Simulation summary

Within LAK on r2SCAN geometries, an O atom (bonded to 2 In and 1 Ga; 3.21 Å from the defect) at interstitial H (charge -1; as H on metal; nearest metals Ga at 1.7 Å, Zn at 1.8 Å, Zn at 2.6 Å, In at 3.0 Å and Ga at 3.1 Å) in amorphous InGaZnO₄ generated with a cooling rate of 270 K/ps (remark: such values missed their lab check; a learned potential made the glass; usually not the lowest form at this charge) is found to have a C_Q(¹⁷O) of 4.80 MHz.